Computed values

Task: estimate the GGA-PBEsol result for Bi substituting for Hg in K2HgGeI6 [R3] (1 in 4).
Answer: net spin moment of the cell 1 μB and largest spin moment on one atom 0.334 μB

Task: estimate the BEEF-vdW result for a substitutional Er impurity at the La site in rhombohedral lanthanum gallium oxide (1-in-6 replacement).
Answer: net spin moment of the cell 3.001 μB and largest spin moment on one atom 2.797 μB

Task: estimate the mTASK result for Er substituting for Al (site 2 of 4) in Al6N5As [R3] (1 in 12).
Answer: net spin moment of the cell 3 μB and largest spin moment on one atom 2.841 μB

Q: What does HLE16 give for a substitutional vanadium impurity at the Si site in davemaoite (monocalcium silicate) [Pm-3m, cubic] (1-in-8 replacement)?
A: The net spin moment of the cell is 1 μB and the largest spin moment on one atom is 1.260 μB.

Q: What does rev-vdW-DF2 give for a neutral Se vacancy defect (site 2 of 7) in trigonal HfSn3SSe7 [P3m1, trigonal] (36 atoms/cell) (remark: doubtful)?
A: The net spin moment of the cell is 0.160 μB and the largest spin moment on one atom is 0.025 μB.

Task: estimate the r²SCAN result for monoclinic dicobalt phosphide [Cm, monoclinic].
Answer: net spin moment of the cell 10.48 μB and largest spin moment on one atom 1.333 μB

Q: What does GGA-PBEsol give for a substitutional Sr impurity at the Ca site in rhombohedral CaNi2P2O8 [R-3, rhombohedral] (1-in-4 replacement)?
A: The net spin moment of the cell is 0.000 μB and the largest spin moment on one atom is 1.570 μB.

Q: What does GGA-PBEsol give for neutral antisite Pd on the Ni sublattice in tetragonal ScPd2Ni [P4/mmm, tetragonal] (32 atoms/cell) (remark: doubtful)?
A: The net spin moment of the cell is 1.962 μB.

Q: What does revTPSS give for a neutral I interstitial in trigonal SrFeO6I [P312, trigonal] (27 atoms/cell) (remark: not the ground state)?
A: The net spin moment of the cell is 10 μB and the largest spin moment on one atom is 3.798 μB.

Q: What does PBEsol+SOC give for Cr substituting for Ca in scheelite-type CaMoO4 [I41/a] (1 in 4)?
A: The net spin moment of the cell is 3.999 μB, the largest spin moment on one atom is 3.546 μB and the largest orbital moment on one atom, in size is 0.044 μB.

Q: What does r²SCAN give for a substitutional Au impurity at the Pb site (site 2 of 2) in rhombohedral lead zirconate titanate 50/50 [R3m, rhombohedral] (1-in-8 replacement)?
A: The net spin moment of the cell is 1 μB and the largest spin moment on one atom is 0.382 μB.

Q: What does r2SCAN+rVV10 give for neutral antisite Ga on the Cr sublattice in tetragonal Cr2FeGaN [P4/mmm, tetragonal] (30 atoms/cell) (remark: doubtful)?
A: The net spin moment of the cell is 38.33 μB and the largest spin moment on one atom is 2.621 μB.

Q: What does GGA-PBEsol give for a substitutional Sc impurity at the Cu site in chalcopyrite copper indium ditelluride (1-in-8 replacement) (remark: doubtful)?
A: The net spin moment of the cell is 0.500 μB and the largest spin moment on one atom is 0.170 μB.

Task: estimate the r²SCAN result for a neutral Pd vacancy in CaPdO3 [P6322] (30-atom cell).
Answer: net spin moment of the cell 4.002 μB and largest spin moment on one atom 0.411 μB

Q: What does LDA give for neutral antisite Se on the Br sublattice in a sheet of PtSe2Br2 (20 atoms/cell)?
A: The net spin moment of the cell is 1 μB and the largest spin moment on one atom is 0.395 μB.

Task: estimate the mBEEF result for a substitutional As impurity at the S site (site 2 of 2) in monoclinic Ag2B2S3Se [C2, monoclinic] (1-in-12 replacement).
Answer: net spin moment of the cell 1 μB and largest spin moment on one atom 0.278 μB

Q: What does r²SCAN give for a substitutional vanadium impurity at the Nb site in 1T-niobium(IV) selenide [P-3m1, trigonal] (1-in-9 replacement) (remark: doubtful)?
A: The net spin moment of the cell is 3.387 μB.

Q: What does GGA-PBEsol give for a neutral interstitial H atom in trigonal Zn3SSe2 [P3m1, trigonal] (36 atoms/cell) (remark: doubtful: the moment doesn't fit the electron count, so bands are partly filled on this k-mesh)?
A: The net spin moment of the cell is 0.875 μB and the largest spin moment on one atom is 0.111 μB.

Task: estimate the GGA-PBEsol result for a neutral I vacancy defect (6-fold site) in tetragonal Cs2CuAuI6 [I4/mmm, tetragonal] (30 atoms/cell).
Answer: net spin moment of the cell 0.999 μB and largest spin moment on one atom 0.232 μB

Task: estimate the r²SCAN result for a substitutional Te impurity at the Br site in hexagonal RbBrCl2 [P6_3/mmc, hexagonal] (1-in-8 replacement).
Answer: net spin moment of the cell 1 μB and largest spin moment on one atom 0.464 μB

Task: estimate the r²SCAN result for a neutral Si vacancy defect in orthorhombic Cs2ZnSi [Cmcm, orthorhombic] (32 atoms/cell).
Answer: net spin moment of the cell 2 μB and largest spin moment on one atom 0.066 μB

Q: What does LDA give for Sb substituting for Se (site 4 of 8) in Cd4HgZn3Se8 [P3m1] (1 in 24) (remark: doubtful: the moment doesn't fit the electron count, so bands are partly filled on this k-mesh)?
A: The net spin moment of the cell is 0.537 μB and the largest spin moment on one atom is 0.248 μB.

Task: estimate the GGA-PBEsol result for a substitutional Na impurity at the Lu site in M'-type lutetium orthotantalate (1-in-4 replacement).
Answer: net spin moment of the cell 1.987 μB and largest spin moment on one atom 0.345 μB

Task: estimate the HSE12s result for a neutral Na vacancy in Cs3Na3As2 [R-3m] (32-atom cell).
Answer: net spin moment of the cell 1 μB and largest spin moment on one atom 0.344 μB